DFT results

formula; functional; remark; E_max(proposed path) − E(adsorbed reactant) [eV]
reaction Al(N(CH₃)₂)2(EtCp)* → Al(N(CH₃)₂)2* + (EtCp)* on Al-terminated NiAl(100); rev-vdW-DF2; "this method missed its lab check; an adsorbate's ring lies on the surface, and has nearly left its metal; the barrier may be far too high, as the path may not begin at the reactant's lowest pose; an earlier saddle may be higher; no saddle was found on the path"; 0.52